the C-decorated Mo Σ5(310) grain boundary (one C in void 3, one substituting for Mo at the compressed site) was studied in PET-MAD (a learned potential), where its segregation energy per defect equals -1.82 eV and its excess volume per unit area equals 0.744 Å.

Within PET-MAD (a learned potential), the P jump between two O neighbors of Si⁴⁺ in amorphous SiO$_2$ (structure A, around site 140, Si-O-Si = 174° and 145°) is found to have a formation energy with respect to the atom in crystalline silicon of 3.70 eV and a reaction energy of the hop of -0.254 eV.

Within PET-MAD (a learned potential), Si atom hopping along the Si(III)–O–Si(IV) linkage at the interface between Si(110) and SiO$_2$ (structure D, +4.0% strain, crossing 3 with a 125° Si–O–Si angle) is found to have a reaction energy of the hop of 0.488 eV and an activation energy for migration of 1.37 eV.

Within a tunnelling model on r2SCAN (our DFT code, unrelaxed), B for Si in plane 3 (site 1, with 4 Si as neighbours) at a contact of amorphous Ti0.50Si0.50 on Si, sample 17 is found to have a log₁₀(ρ$_c$ in Ω·cm²) of -9.32.

the insertion of P(NH2) into H3Si-SiH3 was studied in CCSD(T) at the basis limit, where its barrier to insertion equals 11.36 kJ mol⁻¹, its ΔE of reaction equals -215.20 kJ mol⁻¹ and its attacker singlet/triplet gap equals 1.18 kJ mol⁻¹.

Within PET-MAD (a learned potential), interfacial S hopping in Si(001)/SiO$_2$ (model A, charge state +1, path Si⁰-Si¹⁺-O, entry 16: r(Si-Si) = 2.34 Å, θ(Si-O-Si) = 139°) is found to have a form. energy (ref. atom in c-Si and same-charge host) of 0.436 eV and a reaction energy of the hop of 0.718 eV.

Cs hopping along O-Si⁴⁺-O in amorphous SiO2, model A (around 79: Si-O-Si 137° and 138°) was studied in PET-MAD (a learned potential), where its formation energy with respect to the atom in crystalline silicon equals -9.06 eV and its reaction energy of the hop equals 0.369 eV.

Within r2SCAN (PySCF), the insertion reaction of Al(SiH$_3$) with the H$_3$Si–AsH$_2$ σ bond is found to have a dissociation energy of the complex back to reactants of 51.22 kJ mol⁻¹, a barrier to insertion of -5.05 kJ mol⁻¹ and a ΔE of reaction of -177.32 kJ mol⁻¹.

the Mo Σ9(114) GB with two B interstitials (sites 1 and 2) was studied in PET-MAD (a learned potential), where its segregation energy per defect equals -2.38 eV, its grain boundary energy (GBE) equals -1.77 J/m^2 and its excess volume per unit area equals 0.663 Å.

Within r2SCAN (our DFT code, on a learned potential's structure), a Σ5(210) grain boundary in Cu with S in hole 3 is found to have a specific resistance of 0.8479 fΩ m².

chemisorbed O on 1 ML Re/Cu(111) was studied in PET-MAD (a learned potential), where its adsorption energy E$_{ads}$ of O at 1/4 monolayer equals -4.63 eV, its differential adsorption energy of oxygen on going from 1/4 to 1/2 monolayer equals -3.55 eV, its O adsorption energy (θ = 1/2 → 1 ML) equals -3.26 eV and its out-of-plane O vibration frequency at 1/4 monolayer equals 630 cm-1.

Within PET-MAD (a learned potential), Pb hopping along Si⁰-Ge(for Si²⁺)-O at a rough Si(001)/SiO2 interface (entry 7: Si-Si 2.40 Å, Si-O-Si 132°) is found to have a formation energy with respect to the atom in crystalline silicon of 1.41 eV and a reaction energy of the hop of -1.78 eV.